Formula & Case & Method & Remark & Result \\
\hline
a-InGaZnO$_4$ & O atom (bonded to 2 Ga and 1 Zn at 1.84 to 1.93 Å), pristine, quenched model 2 & r2SCAN with semicore states & such values missed their lab check; a learned potential made the glass & ¹⁷O NMR quadrupolar coupling parameter C_Q 4.16 MHz \\
amorphous mixed oxide of indium, gallium and zinc in the atomic proportions 2:1:2 & O atom (bonded to 3 In; 3.73 Å from the defect) at interstitial H (charge -1; as a hydroxyl; nearest metals In at 2.6 Å, In at 2.6 Å, Zn at 2.7 Å, Zn at 2.8 Å and Zn at 3.0 Å) & HSE06 on r2SCAN geometries & such values missed their lab check; a learned potential made the glass; it may ionize in a larger cell; metals trap two of the electrons, and in HSE06 such forms are almost never as stable as charge +1; includes a lasting rearrangement of the glass & ¹⁷O NMR quadrupolar coupling parameter C_Q 6.39 MHz \\
amorphous mixed oxide of indium, gallium and zinc in the atomic proportions 3:1:2 & O atom (bonded to 4 In at 2.15 to 2.30 Å), pristine, quenched model 4 & r2SCAN & such values missed their lab check; a learned potential made the glass & ¹⁷O NMR quadrupolar coupling parameter C_Q -1.60 MHz; EFG asymmetry parameter η 0.65 \\
amorphous gallium-zinc oxide (1:1 Ga:Zn) & O atom (bonded to 2 Ga and 1 Zn at 1.84 to 2.02 Å), pristine, quenched model 1 & HSE06 on r2SCAN geometries & such values missed their lab check; a learned potential made the glass & ¹⁷O NMR quadrupolar coupling parameter C_Q 4.77 MHz \\
amorphous In2O3 & O atom (bonded to 4 In at 2.12 to 2.31 Å), defect-free, quenched sample 1 & r2SCAN with semicore states & such values missed their lab check; a learned potential made the glass & ¹⁷O NMR quadrupolar coupling parameter C_Q 3.47 MHz \\
amorphous In-Ga oxide (In:Ga = 1:1) & O atom (bonded to 2 In and 1 Ga at 1.93 to 2.21 Å), defect-free, quenched sample 4 & LAK on r2SCAN geometries & such values missed their lab check; a learned potential made the glass & ¹⁷O NMR quadrupolar coupling parameter C_Q 5.79 MHz \\
amorphous In-Ga-Zn oxide (In:Ga:Zn = 2:1:1) & O atom (bonded to 1 In and 3 Zn at 1.99 to 2.22 Å), defect-free, quenched sample 6 & LAK on r2SCAN geometries & such values missed their lab check; a learned potential made the glass & ¹⁷O NMR quadrupolar coupling parameter C_Q -1.63 MHz \\
amorphous mixed oxide of indium, gallium and zinc in the atomic proportions 3:2:1 & O atom (bonded to 3 In and 1 Ga at 2.00 to 2.20 Å), pristine, quenched model 2 & r2SCAN with semicore states & such values missed their lab check; a learned potential made the glass & ¹⁷O NMR quadrupolar coupling parameter C_Q 2.00 MHz \\
amorphous gallium-zinc oxide (5:1 Ga:Zn) & O atom (bonded to 3 Ga; 2.73 Å from the defect) at an O vacancy holding one H (charge -1; as H on metal; the missing O was bonded to 2 Ga and 2 Zn; nearest metals Ga at 1.4 Å, Ga at 1.7 Å, Ga at 2.1 Å, Ga at 3.0 Å and Ga at 3.6 Å) & HSE06 on r2SCAN geometries & such values missed their lab check; a learned potential made the glass; metals trap two of the electrons, and in HSE06 such forms are almost never as stable as charge +1 & ¹⁷O NMR quadrupolar coupling parameter C_Q 6.17 MHz \\
amorphous In-Ga-Zn oxide (In:Ga:Zn = 1:3:2) & O atom (bonded to 1 In and 2 Ga; 3.21 Å from the defect) at an O vacancy (charge 0; the missing O was bonded to 1 In and 2 Ga; nearest metals Ga at 1.5 Å, Ga at 1.6 Å, In at 2.7 Å, Zn at 3.3 Å and In at 3.5 Å) & r2SCAN & such values missed their lab check; a learned potential made the glass & ¹⁷O NMR quadrupolar coupling parameter C_Q 5.94 MHz; EFG asymmetry parameter η 0.18 \\
amorphous In-Ga-Zn oxide (In:Ga:Zn = 1:1:2) & O atom (bonded to 2 In, 1 Ga and 1 Zn at 1.94 to 2.23 Å), defect-free, quenched sample 2 & LAK on r2SCAN geometries & such values missed their lab check; a learned potential made the glass & ¹⁷O NMR quadrupolar coupling parameter C_Q 2.81 MHz \\
amorphous mixed oxide of indium, gallium and zinc in the atomic proportions 4:2:3 & O atom (bonded to 4 In at 2.12 to 2.46 Å), pristine, quenched model 2 & HSE06 on r2SCAN geometries & such values missed their lab check; a learned potential made the glass & ¹⁷O NMR quadrupolar coupling parameter C_Q 5.67 MHz \\
amorphous indium-zinc oxide (5:1 In:Zn) & O atom (bonded to 4 In at 2.11 to 2.25 Å), pristine, quenched model 2 & LAK on r2SCAN geometries & such values missed their lab check; a learned potential made the glass & ¹⁷O NMR quadrupolar coupling parameter C_Q 1.27 MHz \\
amorphous mixed oxide of indium, gallium and zinc in the atomic proportions 1:2:1 & O atom (bonded to 1 In, 1 Ga and 2 Zn at 1.90 to 2.21 Å), pristine, quenched model 4 & HSE06 on r2SCAN geometries & such values missed their lab check; a learned potential made the glass & ¹⁷O NMR quadrupolar coupling parameter C_Q 2.86 MHz \\
amorphous mixed oxide of indium, gallium and zinc in the atomic proportions 5:1:3 & O atom (bonded to 3 In and 1 Zn at 1.93 to 2.28 Å) (the lower in coupling of 2 such), pristine, quenched model 1 & r2SCAN & such values missed their lab check; a learned potential made the glass & ¹⁷O NMR quadrupolar coupling parameter C_Q 1.29 MHz; EFG asymmetry parameter η 0.27 \\
amorphous In-Zn oxide (In:Zn = 1:1) & O atom (bonded to 4 In and 1 Zn; to 3 In and 1 Zn without the defect; 3.89 Å from the defect) at an O vacancy holding one H (charge -1; as H on metal; the missing O was bonded to 2 In and 1 Zn; nearest metals In at 1.6 Å, In at 1.8 Å, Zn at 2.3 Å, In at 3.2 Å and In at 3.3 Å) & r2SCAN & such values missed their lab check; a learned potential made the glass; the structure isn't a minimum in HSE06; it may ionize in a larger cell; metals trap two of the electrons, and in HSE06 such forms are almost never as stable as charge +1; the sign means little, as η is near 1 & ¹⁷O NMR quadrupolar coupling parameter C_Q -1.41 MHz; EFG asymmetry parameter η 0.94 \\
amorphous mixed oxide of indium, gallium and zinc in the atomic proportions 3:1:1 & O atom (bonded to 4 In; 3.93 Å from the defect) at an O vacancy holding one H (charge +1; as H on metal; the missing O was bonded to 3 In; nearest metals In at 2.0 Å, In at 2.1 Å, In at 2.2 Å, In at 3.2 Å and Ga at 3.6 Å) & HSE06 on r2SCAN geometries & such values missed their lab check; a learned potential made the glass & ¹⁷O NMR quadrupolar coupling parameter C_Q 2.67 MHz \\
amorphous mixed oxide of indium, gallium and zinc in the atomic proportions 2:1:3 & O atom (bonded to 1 In and 3 Zn at 1.92 to 2.11 Å), pristine, quenched model 2 & r2SCAN with semicore states & such values missed their lab check; a learned potential made the glass & ¹⁷O NMR quadrupolar coupling parameter C_Q 2.20 MHz \\
amorphous indium-zinc oxide (1:3 In:Zn) & O atom (bonded to 4 Zn at 1.98 to 2.02 Å), pristine, quenched model 1 & r2SCAN with semicore states & such values missed their lab check; a learned potential made the glass & ¹⁷O NMR quadrupolar coupling parameter C_Q -2.32 MHz \\
amorphous In-Ga oxide (In:Ga = 1:2) & O atom (bonded to 2 In and 1 Ga; 3.40 Å from the defect) at an O vacancy (charge 0; the missing O was bonded to 4 In; nearest metals In at 1.9 Å, In at 2.1 Å, In at 2.2 Å, Ga at 3.3 Å and In at 3.6 Å) & LAK on r2SCAN geometries & such values missed their lab check; a learned potential made the glass & ¹⁷O NMR quadrupolar coupling parameter C_Q 3.25 MHz \\